Simulation summary

According to a collision-limit estimate on ωB97M(2)//PBE0-D3(BJ), the gas-phase reaction SiH2(OMe2) → SiH2 + Me2O (remark: not checked against measurements) has a log10(k∞,max/s⁻¹) at 200 °C of 7.6, a log10(k∞,max/s⁻¹) at 300 °C of 9.2 and a log10(k∞,max/s⁻¹) at 400 °C of 10.4.
According to a collision-limit estimate on r2SCAN-D4//PBE0-D3(BJ), the gas-phase reaction SrEt2 → SrEt + Et (remark: not checked against measurements) has a log10(k∞,max/s⁻¹) at 200 °C of 1.4, a log10(k∞,max/s⁻¹) at 300 °C of 4.4 and a log10(k∞,max/s⁻¹) at 400 °C of 6.6.